crystal; case; method; result
D023-ZrGa3; wavelength: 1550, thickness: 10; DFT-r2SCAN; "yellowness (b*) -1; C* value in CIELAB colour space 2; solar absorptivity of a planar surface 42 %; daylight transmittance at a film thickness of 10 nm 12 %; width of the photon-energy interval showing hyperbolic behaviour 0.00 eV; reflectivity difference ΔR between polarisations at λ = 1550 nm 22 points"
post-perovskite NaIrO3; -; DFT-r2SCAN; average volume per atom 11 Å³ per atom